Calculated properties

We ran DFT (r2SCAN) on FeBi2F8 [C2/m] (+1% biaxial strain in the (001) plane) and found that its magnetization M is 0.36 μ_B/atom.

We ran DFT-LDA on MgCr2Cl6 [C2/m] and found that its D(E) averaged from about 0.2 eV below to about 0.2 eV above EF is 0.745 states/eV per atom, its spin polarization near the Fermi level is 100 % and its maximum spin magnetic moment on a single atom is 3.667 Bohr magnetons.

We ran PBEsol+DMFT on Co2Ni2AlSn [Pmc21] and found that its highest long-lived on-site d-electron moment in the paramagnetic (PM) phase is 0.591 Bohr magnetons, its largest equal-time local magnetic moment of any d shell is 1.480 Bohr magnetons and its quasiparticle mass renormalisation is 1.928.

When CoIr₃ [Pm-3m] (+2.4% biaxial strain in the (001) plane) is calculated with r²SCAN+rVV10, the theoretical electronic band gap is 0.00 eV.